Simulation summary

MACE-MPA-0 (machine-learned potential) predicts that LaLi2BiS4 (space group P2/m) has a wavenumber of the lowest-lying optical phonon at the Brillouin zone centre (negative if imaginary) of -106.1 cm^-1.

GGA-PBEsol predicts that Ta4PdCu (space group P4/mmm) has a wavenumber of the lowest-lying optical phonon at the Brillouin zone centre (negative if imaginary) of 54.04 cm^-1.

MACE-MPA-0 (machine-learned potential) gives MnPd3Ag4 (space group Immm) a wavenumber of the lowest-lying optical phonon at the Brillouin zone centre (negative if imaginary) of 70.68 cm^-1.

GGA-PBEsol predicts that Zr3AlO (space group Cmcm) has a wavenumber of the lowest-lying optical phonon at the Brillouin zone centre (negative if imaginary) of 112.9 cm^-1.

GGA-PBEsol gives SrSbO3 (space group C2/m) a wavenumber of the lowest-lying optical phonon at the Brillouin zone centre (negative if imaginary) of 67.44 cm^-1, a mean electronic dielectric constant ε_∞ of 6.364 and an isotropically averaged refractive index n(λ → ∞) of 2.523.

GGA-PBEsol predicts that Cu4GeSb3 (space group Pm-3m) has a wavenumber of the lowest-lying optical phonon at the Brillouin zone centre (negative if imaginary) of 25.44 cm^-1.

PET-MAD-S 1.6 (machine-learned potential) gives MgPd5Zn2 (space group I4/mmm) a wavenumber of the lowest-lying optical phonon at the Brillouin zone centre (negative if imaginary) of 104.4 cm^-1.

GGA-PBEsol gives ordered Cs1.5Na0.5PdH2 (space group Amm2) a wavenumber of the lowest-lying optical phonon at the Brillouin zone centre (negative if imaginary) of -107.6 cm^-1.

LDA gives Zr2FeN (space group P6_3/mmc) a wavenumber of the lowest-lying optical phonon at the Brillouin zone centre (negative if imaginary) of 53.80 cm^-1.

PET-OMat-S (machine-learned potential) predicts that BaSr2Li4 (space group Immm) has a wavenumber of the lowest-lying optical phonon at the Brillouin zone centre (negative if imaginary) of 41.88 cm^-1.

PET-OMat-S (machine-learned potential) gives V5IrSi2 (space group P-4m2) a wavenumber of the lowest-lying optical phonon at the Brillouin zone centre (negative if imaginary) of 142.6 cm^-1.

MACE-MPA-0 (machine-learned potential) gives BaPdPt2O6 (space group Cmmm) a wavenumber of the lowest-lying optical phonon at the Brillouin zone centre (negative if imaginary) of 71.75 cm^-1.

GGA-PBEsol gives ScInAl2O6 (space group P-3m1) a wavenumber of the lowest-lying optical phonon at the Brillouin zone centre (negative if imaginary) of 109.5 cm^-1, a mean electronic dielectric constant ε_∞ of 4.027, an isotropically averaged refractive index n(λ → ∞) of 2.007 and a Δn (n_e − n_o) of -0.068.

PET-OMat-S (machine-learned potential) predicts that ZrIr7 (space group Fm-3m) has a wavenumber of the lowest-lying optical phonon at the Brillouin zone centre (negative if imaginary) of 88.58 cm^-1.

GGA-PBEsol gives Ca2ScPd4Ge3 (space group P-4m2) a wavenumber of the lowest-lying optical phonon at the Brillouin zone centre (negative if imaginary) of 51.72 cm^-1.

MACE-MPA-0 (machine-learned potential) gives HgPbTe2 (space group P-4m2) a wavenumber of the lowest-lying optical phonon at the Brillouin zone centre (negative if imaginary) of 22.78 cm^-1.

r²SCAN predicts that α-manganese sulphate ((001) plane strained biaxially by -3.6%) (remark: doubtful) has a wavenumber of the lowest-lying optical phonon at the Brillouin zone centre (negative if imaginary) of -34.63 cm^-1.

PET-MAD-S 1.6 (machine-learned potential) gives Mg2AgBr5 (space group Cmcm) a wavenumber of the lowest-lying optical phonon at the Brillouin zone centre (negative if imaginary) of -36.91 cm^-1.

GGA-PBEsol predicts that CaSn2Te3 (space group Immm) has a wavenumber of the lowest-lying optical phonon at the Brillouin zone centre (negative if imaginary) of 46.42 cm^-1.

SevenNet-0 (machine-learned potential) predicts that ScMnNi4 (space group F-43m) has a wavenumber of the lowest-lying optical phonon at the Brillouin zone centre (negative if imaginary) of 82.12 cm^-1.

MACE-MPA-0 (machine-learned potential) predicts that Ba8LaYN10 (space group P4) has a wavenumber of the lowest-lying optical phonon at the Brillouin zone centre (negative if imaginary) of 49.64 cm^-1.

PET-OMat-S (machine-learned potential) gives Ta3Zr2CN4 (space group P3m1) a wavenumber of the lowest-lying optical phonon at the Brillouin zone centre (negative if imaginary) of 62.44 cm^-1.

GGA-PBEsol gives Ga4Bi3N (space group Pm-3m) a wavenumber of the lowest-lying optical phonon at the Brillouin zone centre (negative if imaginary) of -279.8 cm^-1.

PET-OMAD-S (machine-learned potential) predicts that SrNa2S2 (space group I4/mmm) has a wavenumber of the lowest-lying optical phonon at the Brillouin zone centre (negative if imaginary) of 42.74 cm^-1.